First-principles data

(0 0 1) rutile vanadium dioxide surface (No. 136), 4.3 Å thick film / CHGNet 0.3.0 (machine-learned potential) / surface energy 1.2 J/m2
(0 1 0) Hg₂ZnTe₃ surface (No. 44), 20.6 Å thick film / r2SCAN+rVV10 (remark: doubtful: it includes the strain energy of another functional's geometry) / surface energy 0.3 J/m2
(0 0 1) baddeleyite-type titanium dioxide surface (No. 14), 4.9 Å thick film / PBEsol / surface energy 0.8 J/m2; vs observed: TiO2 (rutile, P42/mnm): mean surface energy = 2.2 J/m² (anhydrous surface)
(0001) LiAg₂ surface (No. 164), 13.7 Å thick film / PBE / surface energy 0.6 J/m2
(1 0 0) α-zirconium monosilicide surface (No. 62), 13.9 Å thick film / PBEsol / surface energy 2.6 J/m2
(112̄0) ordered AlP₀.₅As₀.₅ surface (No. 160), 6.0 Å thick film / PBE+D3(BJ) (remark: doubtful: it includes the strain energy of another functional's geometry) / surface energy 1.1 J/m2
(1 1 0) RuNiAl₂ surface (No. 123), 4.2 Å thick film / PBE (remark: doubtful: it includes the strain energy of another functional's geometry) / surface energy 2.0 J/m2
(0 0 1) rutile molybdenum dioxide surface (No. 136), 6.3 Å thick film / PBEsol / surface energy 1.1 J/m2
(1 0 0) CoPd₃Ni₂ surface (No. 12), 19.2 Å thick film / EAM (force field) / surface energy 1.5 J/m2
(1 1 0) VCoSi surface (No. 216), 3.8 Å thick film / PBEsol (remark: doubtful: it includes the strain energy of another functional's geometry) / surface energy 3.0 J/m2
(0 1 0) β-NaFeO2-type lithium thiogallate surface, 7.9 Å thick film / PBEsol / surface energy 0.5 J/m2
(1 0 0) Cs₂TiBrICl₄ surface (No. 107), 14.8 Å thick film / LDA / surface energy 0.2 J/m2